Calculated properties

Compound & Space group & System & Functional & Remark & Result \\
\hline
the reaction Ir(acac)3(g) + 9 O3(g) → Ir(s) + 15 CO(g) + 21/2 H2(g) + 9 O2(g) & - & acac: acetylacetonate & rev-vdW-DF2 & this method missed its lab check, putting depositions too far uphill & electronic reaction energy -9.65 eV; reaction free energy with each gas at 1 bar (200 °C) -29.58 eV; reaction free energy with each gas at 1 bar (300 °C) -33.13 eV; reaction free energy with each gas at 1 bar (400 °C) -36.67 eV \\
1 ML H(fcc)/Ru(0001) & - & C atom (bonded to 3 H and Al) of intact adsorbed AlMeCl2, adsorbate coverage of 0.99 per nm² & r²SCAN+rVV10 & - & shortest bond length C-H 1.09 Å; longest bond length C-H 1.10 Å; bond length C-Al 1.94 Å; height above the adsorbate-free surface's top heavy atom 3.6 Å \\
θ-TaN(0001) capped by a complete NH layer in place of the next N plane & - & reaction N-TaCl4* + H → N-TaCl3* + HCl (ligand's removal by a hydrogen atom; following N-H* + TaCl5 → N-TaCl4* + HCl; the grafted Ta is bonded to one N of the surface), slab model with a 0.89 nm² lateral cell & transition-state theory on r²SCAN+rVV10 & not checked against measurements; its electronic state is in doubt & log10 of the rate of crossing the barrier in s⁻¹ (from the gas at 1 Torr, per free site, 100 °C) 5.0; log10 of the rate of crossing the barrier in s⁻¹ (from the gas at 1 Torr, per free site, 200 °C) 5.1; log10 of the rate of crossing the barrier in s⁻¹ (from the gas at 1 Torr, per free site, 300 °C) 5.1; log10 of the rate of crossing the barrier in s⁻¹ (from the gas at 1 Torr, per free site, 400 °C) 5.2 \\
pristine (111) facet of Pt & - & ordered monolayer of the alkyne C12H5F17 (R-C≡CH → RCC* + ½ H2, R = 1H,1H,2H,2H-perfluorodecyl), 3 molecules per square nanometre, with 1 in the computational cell & optB88-vdW on rev-vdW-DF2 geometries & not checked against measurements; noisy by about 0.05 eV & work function of the uncoated surface 5.99 eV \\
ZrSiO$_4$ & No. 141 & $\mathrm{Al_{Si}}$-$\mathrm{H_{i}}$, charge +1, spin 1/2, about C1 symmetry, nucleus: Al with 4 O at 1.68 to 1.81 Å, part of the defect, 1.81 Å from the atom with the most spin & DD-PBE0 on HSE06 geometries & - & quadrupole coupling eQVzz/h of ²⁷Al -19.0 MHz; net spin on the atom (in its Voronoi cell) -0.003 electrons \\
sinoite (Si$_2$N$_2$O) & - & $\mathrm{Al_{Si}}$-$\mathrm{P_{Si}}$, charge -1, spin 1/2, about C1 symmetry, nucleus: N with 1 P at 1.71 Å and 2 Si at 1.73 to 1.74 Å, 1.71 Å from the atom with the most spin & PBEsol on HSE06 geometries & this charge is never the stable one & isotropic ¹⁴N hyperfine coupling a 17.0 MHz; axial ¹⁴N hyperfine coupling b (A∥ = a + 2b) 1.40 MHz; quadrupole coupling eQVzz/h of ¹⁴N -2.89 MHz; net spin on the atom (in its Voronoi cell) 0.034 electrons \\
non-crystalline In-Zn oxide of metal composition In:Zn = 1:2 & - & O atom (bonded to 2 In and 2 Zn; 2.29 Å from the defect) at interstitial H (charge +1; as a hydroxyl; nearest metals Zn at 2.4 Å, Zn at 2.4 Å, Zn at 2.5 Å, Zn at 2.6 Å and In at 2.8 Å) & HSE06 on r²SCAN geometries & such values missed their lab check; a learned potential made the glass & quadrupole coupling C_Q of ¹⁷O 1.77 MHz \\
baddeleyite-type HfO$_2$ & - & $\mathrm{Ba_{Hf}}$-$\mathrm{Ta_{Hf}}$, charge -2, spin 1/2, about C1 symmetry, nucleus: Hf with 7 O at 2.05 to 2.25 Å, 3.49 Å from the atom with the most spin & PBEsol on HSE06 geometries & hardly checked against measurements for such a metal; the isotropic part lacks core polarization & isotropic ¹⁷⁷Hf hyperfine coupling a 5.33 MHz; axial ¹⁷⁷Hf hyperfine coupling b (A∥ = a + 2b) -0.25 MHz \\
R3m-phase InGaZnO$_4$ doped on the Zn site at Re/(Re + Zn) = 11.1 at.% (1.4×10²¹ Re atoms/cm³) & - & crystal with Ga and Zn on separate layers, periodic array of neutral dopants, at the pristine r2SCAN lattice, dopant site point group 1, spin-orbit coupling not included & LAK on r²SCAN geometries & not checked against measurements; another form is close in energy, and other methods may prefer it & mean energy of the majority-spin Re d level in the conduction band (above the valence band edge) 5.14 eV; bottom of the majority-spin Re d level in the conduction band (above the valence band edge) 4.94 eV; top of the majority-spin Re d level in the conduction band (above the valence band edge) 5.30 eV; filling of the majority-spin Re d level in the conduction band 0.0 %; share on Re of the majority-spin Re d level in the conduction band 37 % \\
β-Si$_3$N$_4$(0001) surface with 6.0 NH$_2$ groups and 6.0 NH groups per nm² & - & etch step (*N)2(*NH)SiBr + H2O(g) → (*N)2(*NH)Si(OH) + HBr(g) (H2O replacing Br), simulation box with 1.50 nm² in-plane area & rev-vdW-DF2//r²SCAN+rVV10 & r2SCAN+rVV10 missed its lab check on barriers; the saddle may be that of another motion & activation barrier (from the adsorbed state) 1.38 eV; transition-state energy (relative to the separated reactants) 0.93 eV; reverse barrier (from the adsorbed products) 1.29 eV \\
non-crystalline In-Zn oxide of metal composition In:Zn = 1:3 & - & Zn atom (bonded to 4 O; 3.04 Å from the defect) at two interstitial H from a split H2 (charge 0; as one H on metal and a hydroxyl; the metals nearest to either H are Zn at 1.6 Å, Zn at 1.7 Å, Zn at 2.5 Å, Zn at 2.5 Å and In at 2.7 Å) & LAK on r²SCAN geometries & such values missed their lab check; a learned potential made the glass; includes a lasting rearrangement of the glass & quadrupole coupling C_Q of ⁶⁷Zn 11.6 MHz \\
β-Ga$_2$O$_3$ & - & $\mathrm{C_{O}}$-$\mathrm{Li_{Ga}}$, charge +2, at a 6-fold site of Ga, 3-fold site of O and a 4-fold site of O, C1 symmetry & HSE06 at r²SCAN's lattice & the structure may be metastable in r2SCAN & mean distance from C to 2 O neighbours (for the defect's C) 1.282 Å; mean distance from Li to 2 O neighbours (for the defect's Li) 1.844 Å \\
pristine tungsten (110) surface & - & one impact of a neutral 75 eV Ar atom, at normal incidence, lateral offsets 0.87 Å from W at the top and 0.84 Å from W 2.1 Å down from the top, surface at 0 K & r²SCAN+rVV10 on r²SCAN geometries & not checked against measurements; a longer run might end differently; one trajectory, not a mean & lasting energy change (of the relaxed slab and whatever left it, at rest, over the untouched slab and the free projectile) 3.62 eV \\
pristine copper (111) substrate & - & O atom (in C11H10Co2O5; bonded to C; O-C 1.16 Å; one of 4 alike) of the adsorbed product of the step CCTBA → CO* + C11H10Co2O5* (CCTBA dissociates at its Co-C bond), adsorbate coverage of 1.14 per nm² & PBEsol ΔSCF on r²SCAN+rVV10 geometries & not checked against measurements; the product may have lower forms & core-level O 1s binding-energy shift (relative to O bonded to C in gaseous CCTBA, after adding the adsorbate-free surface's work function) -2.70 eV \\
α-cristobalite SiO$_2$(101) with a single-silanol density of 4.9 nm⁻² & - & reaction O-TaCl2(OH)2* + H2O → O-TaCl(OH)3* + HCl (co-reactant's ligand exchange; following O-H* + TaCl5 → O-TaCl4* + HCl and then O-TaCl4* + H2O → O-TaCl3(OH)* + HCl and then O-TaCl3(OH)* + H2O → O-TaCl2(OH)2* + HCl; the grafted Ta is bonded to one O and one OH of the surface), simulation box cross-sectional area: 1.63 nm2 & RPBE//r²SCAN+rVV10 & r2SCAN+rVV10 missed its lab check on barriers; the saddle may be that of another motion & activation barrier (from the adsorbed state) 0.47 eV; transition-state energy (relative to the separated reactants) 0.13 eV; reverse barrier (from the adsorbed products) 0.01 eV; overall barrier (largest rise from any state to a later one, desorption included) 0.64 eV \\
Ru grain boundary diffusion along the Σ9 (221)[1$\bar{1}$0] symmetric tilt boundary in fcc Rh & - & - & PBEsol & the same calculation in r2SCAN missed its lab check; not relaxed in its magnetic state & activation energy in the easiest direction minus the bulk's -1.81 eV; activation energy in the easiest direction minus the bulk's, plus the segregation energy -1.86 eV \\
pre-reaction complex of the gas-phase protolysis Nb(CH$_3$O)$_5$ + HCOOH → Nb(CH$_3$O)$_4$(HCOO) + CH$_3$OH & - & spin-zero state & ωB97X-D3(BJ) & - & Nb-O distance (bond that the reaction breaks) 1.99 Å; Nb-O Mayer bond order (bond that the reaction breaks) 0.72; H-O distance (bond that the reaction breaks) 1.01 Å; H-O Mayer bond order (bond that the reaction breaks) 0.88; Nb-O distance (bond that the reaction forms) 4.01 Å; Nb-O Mayer bond order (bond that the reaction forms) 0.00 \\
SrTiO$_3$ in the amorphous state & - & reaction Ti-O + NH3 → Ti-NH2 + H-O of one molecule with one Ti-O bond, at one 1.92 Å bond picked as typical, with the attacked Ti bonded to 5 O, and the leaving O to 3 Ti and 2 Sr at angles of 84°, 92°, 102° and 114° to the bond & PBE0-D3(BJ) on r²SCAN+rVV10 geometries & barely checked against measurements; a learned potential made the glass; other bonds change too; probably about 0.2 eV too low, to judge by coupled cluster on molecules; the search is unsure in glasses with a metal; the attacked bond doesn't fully break & transition-state energy (relative to the free gas and the empty glass) 1.94 eV \\
amorphous indium gallium zinc oxide with an atomic ratio of In:Ga:Zn = 1:3:6 & - & O atom (bonded to 1 In, 1 Ga and 2 Zn; 2.98 Å from the defect) at an O vacancy with one H 2.5 Å away (charge -1; as H on metal; the missing O was bonded to 1 Ga and 2 Zn; the metals nearest to the vacant site are Zn at 1.3 Å, Ga at 1.7 Å, Ga at 2.8 Å, Zn at 2.9 Å and Zn at 3.4 Å) & r2SCAN & not checked against measurements; a learned potential made the glass; metals trap two of the electrons, and in HSE06 such forms are almost never as stable as charge +1; without the cell's charged background, about 0.2 eV higher per unit of positive charge; with the core hole its sign may differ & initial-state O 1s binding-energy shift (relative to its element's mean in the defect-free film) 0.14 eV; initial-state O 1s binding-energy shift (relative to the same atom without the defect) 0.03 eV \\
corundum (Al$_2$O$_3$) & - & $\mathrm{Hf_{Al}}$-$\mathrm{V_{O}}$, charge 0, spin 1/2, about C1 symmetry, nucleus: O with 4 Al at 1.85 to 2.02 Å, 3.27 Å from the atom with the most spin & r²SCAN on HSE06 geometries & - & quadrupole coupling eQVzz/h of ¹⁷O 2.16 MHz; net spin on the atom (in its Voronoi cell) 0.044 electrons \\
transition state of the gas-phase protolysis Ni(CH2CHCH2)Cp + PH3 → Ni(PH2)Cp + CH3CHCH2 & - & along the triplet reaction coordinate & ωB97X-D3(BJ) & - & Ni-C distance (breaking bond) 2.16 Å; Ni-C Mayer bond order (breaking bond) 0.71; H-P distance (breaking bond) 1.69 Å; H-P Mayer bond order (breaking bond) 0.51; Ni-P distance (forming bond) 2.29 Å; Ni-P Mayer bond order (forming bond) 0.77 \\
pristine Mo(110) slab & - & band of the bend of OH bonded to three Mo (the lower in wavenumber of 2 such; one mode per cell) at the reacting site before the step OH* → O* + H* (earlier: OH is adsorbed alone), computational cell 1.1 nm² in area & PBEsol & not checked against measurements & infrared intensity (per cell, field normal to the surface) 0.9 km/mol \\
cation–anion codoped Pca2₁ Hf$_{0.5}$Zr$_{0.5}$O$_2$ (Y on 6.25% of cation sites, Cl on 3.12% of anion sites) & - & no applied stress, one SQS realization with cell contents Hf$_{15}$Zr$_{15}$Y$_2$O$_{62}$Cl$_2$ & PBEsol & - & mean static permittivity (at fixed strain) 24.7; static permittivity along the long axis a (at fixed strain) 21.7; static permittivity along b (at fixed strain) 26.6; static permittivity along the polar axis c (at fixed strain) 25.6 \\
HfN & No. 225 & free-standing (111) slab, 2.99 nm thick,, 23 atomic layers, Hf-terminated on both sides, T = 300 K, transport along [10$\bar{1}$] & PBEsol on rescaled r²SCAN geometries & not checked against measurements; a slightly lower magnetic state may exist & ballistic conductance per width (Fermi level shifted by -0.2 eV) 25.6 G₀/nm; ballistic conductance per width (Fermi level shifted by -0.1 eV) 26.4 G₀/nm; ballistic conductance per width (Fermi level shifted by +0.1 eV) 27.1 G₀/nm; ballistic conductance per width (Fermi level shifted by +0.2 eV) 28.1 G₀/nm \\